Simulation summary

r2SCAN+SOC gives a La4Y4Sc(001) slab [#139] (film 5.1 angstroms in thickness) a workfunction of 2.7 eV.
optPBE-vdW gives Ir4Al [#87] a bulk modulus B_0 of 278 GPa.